First-principles data

Task: estimate the TASK result for V_In with added H near the a-Al2O3/a-In3GaZn2O8 interface (at a depth of 2.3 Å in amorphous In3GaZn2O8 from interface 1) (remark: one site in one model; one charge is only metastable; the glass itself may hold the carrier; the passivant doesn't stay bonded at the defect; the defect moves or rebonds away from this site; the same calculation in HSE06 missed its lab check).
Answer: E_t − E_v (+2/+1), a-In3GaZn2O8 -0.64 eV

Task: estimate the rev-vdW-DF2 result for the reaction Mo(CH2CHCH2)Cp(CO)2* → Mo(CH2CHCH)Cp(CO)2* + H* on Mo(110) (remark: it probably has a faster way to split).
Answer: C–H distance in the transition state, breaking bond 1.57 Å, abs(ν_imag) at the TS, rigid slab 942 cm^-1, q_Bader(ads) at the TS -2.76 e and ZPVE correction to the forward barrier height -0.13 eV

Task: estimate the DFT-r2SCAN result for the neutral Ru vacancy (VRu) in ruthenium monosilicide (space group Pm-3m) (μ_Ru taken from the elemental phase) (remark: not checked against measurements).
Answer: formation energy 1.98 eV

Task: estimate the HSE06 on r²SCAN geometries result for an O atom (bonded to 3 Ga; 3.27 Å from the defect) at an O vacancy (charge 0; the missing O was bonded to 3 Ga; nearest metals Ga at 1.5 Å, Ga at 1.6 Å, Ga at 2.2 Å, Ga at 3.4 Å and Ga at 3.5 Å) in amorphous Ga2O3 (remark: such values missed their lab check; a learned potential made the glass).
Answer: electric quadrupole coupling constant C_Q of the O-17 nucleus 4.85 MHz

Q: What does rev-vdW-DF2 with HSE06 band edges give for a substitutional Al impurity at the Ge site (AlGe) in ordered Ge0.25Si0.75 (space group P-4m2) (chemically ordered alloy, elemental reservoirs (Δμ_i = 0 for all species)) (remark: not checked against measurements)?
A: The defect formation enthalpy with the Fermi energy at midgap is 0.61 eV and the equilibrium charge state for a mid-gap Fermi level is -1 e.

Task: estimate the HSE06 at r²SCAN's lattice result for a substitutional Zn impurity paired with a substitutional C impurity (ZnSi–CSi) in c-silicon (charge -2, C3v symmetry, local vibrational mode: the only one, 2-fold degenerate).
Answer: harmonic vibrational frequency (64-site supercell, single k-point) 692 cm^-1

Q: What does DFT-PBEsol give for Si_Co–V_Co defect complex in cobalt monosilicide (space group P213) (remark: the same calculation in r2SCAN missed its lab check on diffusion in compounds)?
A: The activation barrier for hopping is 3.31 eV and the activation enthalpy of diffusion, ΔH_f + ΔH_m, at stoichiometry and 300 °C is 8.60 eV.

Task: estimate the DFT-r2SCAN result for a Ga atom (bonded to 3 O; to 4 O without the defect; 2.76 Å from the defect) at an O vacancy (charge +2; the missing O was bonded to 2 Ga and 1 Zn; nearest metals Ga at 2.3 Å, Ga at 2.8 Å, Zn at 3.4 Å and In at 4.0 Å) in low-density amorphous structure of InGaZnO4 at 5.24 grams per cubic centimetre (remark: such values missed their lab check; a learned potential made the glass).
Answer: ⁷¹Ga quadrupole coupling C_Q (eQV_zz/h) 60.6 MHz and η_Q 0.12

Task: estimate the DFT-PBEsol result for a substitutional Bi impurity at the C site (BiC) in β-silicon carbide (defect charge of +1).
Answer: direction-independent on-site spring constant k of bismuth 25.0 eV/Å²

Task: estimate the rev-vdW-DF2 result for the reaction cod* → cyclo[CCH2CH2CHCHCH2CH2CH]* + H* on Ru(0001) (cod: 1,5-cyclooctadiene) (remark: this method missed its lab check).
Answer: E_a from the adsorbed reactant 0.15 eV and E_TS − E(gas-phase reactant) -2.21 eV

Task: estimate the DFT-r2SCAN result for the Hf vacancy (VHf) in ordered Hf0.5Zr0.5O2 (space group Pc) (polar o-phase, (001) planes stacked Hf/Zr/Hf/Zr, q = -4).
Answer: Bader charge of one O atom 2.2 Å from the defect center -1.22 e, mean QTAIM charge q(O) of 2 atoms 2.3 Å from the centre of the defect -1.25 e, mean QTAIM charge q(O) of 2 atoms 2.4 Å from the centre of the defect -1.28 e, mean QTAIM charge q(O) of 2 atoms 2.5 Å from the centre of the defect -1.25 e, mean QTAIM charge q(Zr) of 2 atoms 3.3 Å from the centre of the defect 2.66 e and Bader charge of one O atom 3.3 Å from the defect center -1.32 e

Q: What does RPBE//rev-vdW-DF2 give for the surface reaction CH2_ads → CH_ads + H_ads on IrAl(110), Al/Ir termination (remark: not checked against measurements)?
A: The energy change of the surface reaction, each species adsorbed on its own is -0.16 eV.

Q: What does DFT-HSE06 give for Ti2SnC MAX phase (space group P63/mmc) (r2SCAN structure)?
A: The ⟨v_F⟩ is 6.92 ×10⁵ m/s.

Task: estimate the DFT-r2SCAN result for Al on Mo's site paired with one Mo vacancy in Mo3Al (space group Pm-3n) (remark: this method missed its lab check on diffusion in compounds).
Answer: activation barrier for hopping 3.35 eV, activation enthalpy of diffusion, ΔH_f + ΔH_m, at stoichiometry and 300 °C 7.30 eV and activation energy for migration, measured from the lowest-lying metastable configuration on the path 2.91 eV

Q: What does CCSD(T)//ωB97X-D3(BJ) give for the dissociative attachment process e + GeOBr → Br⁻ + GeO in the gas phase (remark: not checked against measurements)?
A: The 0 K thermochemical threshold energy is -2.53 eV.

Task: estimate the rev-vdW-DF2//r²SCAN+rVV10 result for the reaction [C5H7O2]* + Mo(PhEt)2 → [C5H7O2]Mo(PhEt)* + PhEt (Mo(PhEt)2 = bis(ethylbenzene)molybdenum) at a full inhibitor layer of acetylacetone (enol) (bound by Hacac + OH* → C5H7O2* + H2O; 3.6 per nm²), less one molecule per cell, on OH-terminated amorphous Al2O3 (7.2 OH nm⁻²) (supercell area of 1.11 nm²) (remark: not checked against measurements; one patch of a glass that a learned potential made; the slab has a lower form).
Answer: ΔE_r for forming the adsorbed products from the non-interacting reactants 0.64 eV and reaction energy including product desorption, relative to the separated reactants 1.17 eV

Task: estimate the DD-PBE0 result for the N-for-O substitution in amorphous In-Zn oxide with 1 In to every 2 Zn (at an O site with original bond lengths of 1.92, 1.99 and 2.08 Å (Zn–O) and 2.10 Å (In–O)) (remark: a learned potential made the glass; not checked against measurements, and a related check on crystals missed; one site in one model).
Answer: reaction energy E_r for occupying the vacant O site from ½N2 (charge state going from 0 to -1, electron chemical potential at the CBM, negative if downhill) 0.89 eV and reaction energy E_r for occupying the vacant O site from ½N2 (charge state going from +2 to -1, electron chemical potential at the CBM, negative if downhill) 0.61 eV

Q: What does r²SCAN+rVV10 give for a free-standing (-101) film of 8 cation layers cut from monoclinic (P21/c) ZrO2 (with 1 H2O taken up on each face per 35 Å² cell) (remark: the same calculation in HSE06 missed its lab check; sensitive to the arrangement of H; the k-mesh can miss a band edge)?
A: The IP (bulk VBM, average of both sides) is 6.99 eV.

Q: What does RPBE//rev-vdW-DF2 give for an adlayer of (CH3)3CN on Si-terminated NbSi2(10-12) (1.53 nm² cell) (remark: not checked against measurements)?
A: The E_f/adsorbate (mean) at 0.7 per nm², gas references CH4, NH3 and H2 is 3.46 eV, the E_f/adsorbate (mean) at 1.3 per nm², gas references CH4, NH3 and H2 is 3.45 eV, the E_f/adsorbate (mean) at 2.0 per nm², gas references CH4, NH3 and H2 is 3.56 eV, the E_f/adsorbate (mean) at 2.6 per nm², gas references CH4, NH3 and H2 is 3.64 eV, the E_f/adsorbate (mean) at 3.3 per nm², gas references CH4, NH3 and H2 is 3.96 eV and the E_f/adsorbate (mean) at 3.9 per nm², gas references CH4, NH3 and H2 is 4.37 eV.

Task: estimate the transition-state theory on r²SCAN-D4//PBE0-D3(BJ) result for the gas-phase reaction AlH2(OiPr) → AlH3 + Me2CO (remark: not checked against measurements; the saddle lies below the separated products).
Answer: log10 of the high-pressure-limit rate constant in s⁻¹ at 200 °C -2.8, log10 of the high-pressure-limit rate constant in s⁻¹ at 300 °C 0.7 and log10 of the high-pressure-limit rate constant in s⁻¹ at 400 °C 3.2

Task: estimate the r²SCAN with HSE06 band edges result for a substitutional As impurity at the Hf site (AsHf) in hafnon (hafnium silicate) (Δμ_i = 0 for all elements, relative to the elemental phases) (remark: not checked against measurements).
Answer: defect formation enthalpy with the Fermi energy at midgap 9.69 eV and equilibrium charge state for a mid-gap Fermi level -1 e

Q: What does r²SCAN+rVV10 give for BCl3 adsorbed on a free monolayer of WSe2 (coverage 0.66 per nm², intact)?
A: The E_def,surf is 0.00 eV, the adsorbate deformation energy is 0.00 eV, the interaction energy of adsorbate and substrate frozen in their adsorbed geometries is -0.36 eV, the dispersion component of the adsorption energy from the nonlocal correlation functional is -0.27 eV, the adsorption ΔZPE is 0.01 eV and the largest harmonic wavenumber of the adsorbed species is 941 cm^-1.

Q: What does r²SCAN+rVV10 give for tetragonal (P42/nmc) ZrO2 with Y on 6.25% of the cation sites, Sc on 6.25% of the cation sites and compensating vacancies on 3.12% of the O sites (stress-free, one quasi-random Zr28Y2Sc2O62 cell)?
A: The theoretical density is 5.906 g/cm^3 and the effective polar phonon frequency is 250 cm^-1.

Task: estimate the r²SCAN on HSE06 geometries result for the Ga vacancy (VGa) in alpha-gallium nitride (charge -1, spin 1, about Cs symmetry, nucleus: N with 3 Ga at 1.92 to 1.93 Å, with the most spin, mean of 2 alike).
Answer: ¹⁴N nuclear quadrupole coupling constant 3.55 MHz and spin density integrated over the atom's Voronoi cell 0.777 electrons